Calculated properties

Within r2SCAN+D3(BJ), monoclinic ordered SnSe₁.₂₅S₀.₇₅ in No. 6 is found to have a direction-averaged hole mass m_h (harmonic mean) of 0.604 mₑ, an arithmetic mean of the Voigt and Reuss shear moduli of 20.19 GPa, a polycrystalline Young's modulus (Hill) of 50.07 GPa and a ν_VRH of 0.240. Within DFT-PBEsol, trigonal Al₂AsInN₂ in No. 156 (in the unit cell of GaAl₂N₂As) is found to have an electronic density of states near the Fermi level (within about 0.4 eV) of 0.253 states/eV per atom. trigonal MoO₆W₂ in No. 162 was studied in DFT (LDA) (remark: doubtful: it includes the strain energy of another functional's geometry), where its heat of formation equals -2.23 eV atom⁻¹. trigonal Cd₅Se₄Te₂Zn in No. 156 was studied in DFT-PBEsol, where its heat of formation equals -0.48 eV atom⁻¹.